LDA run on hexagonal WPF (space group #187) finished: V/N = 14.1 Å^3/atom